Computed values

Compound & Symmetry & Case & Functional & Remark & Result \\
\hline
β-Ga2O3 & C2/m, no. 12 & C substitutional on O paired with an interstitial H atom, at the O site with 3 Ga neighbors (average distance 1.91 Å), spin moment 0 μB in the +3 charge state and 1 μB in the +2 charge state, with the +3 charge state in a metastable structure & DD-r2SCAN & it has rearranged away from the named sites; one charge is never the lowest (negative U); such values missed their lab check & emission width at 0 K (electron capture at charge +3) 0.56 eV \\
zinc-blende InP & F-43m & In on P's site, net spin 1 μB at charge -1 and 0 μB at charge -2 & DD-r2SCAN & such values missed their lab check & emission width at 0 K (hole capture at charge -2) 0.13 eV \\
GaN & - & P substitutional on N paired with a vacancy on the N sublattice, total magnetic moment 0 μB for q = +1 and 1 μB for q = 0, metastable configuration at q = +1 & DD-r2SCAN & such values missed their lab check & emission width at 0 K (hole capture at charge 0) 0.40 eV \\
α-Al2O3 & R-3c, no. 167 & Au substitutional on Al, spin state with total moment 2 μB for defect charge 0 and 1 μB for defect charge -1 & DD-r2SCAN & such values missed their lab check & emission width at 0 K (electron capture at charge 0) 0.65 eV; emission width at 0 K (hole capture at charge -1) 0.64 eV \\